Computed values

Q: What does optB88-vdW give for pre-perovskite PbTiO3 (+2% strain along [110], no Poisson relaxation) (remark: doubtful)?
A: The hole effective mass mh* harmonically averaged over directions is 1.405 m0.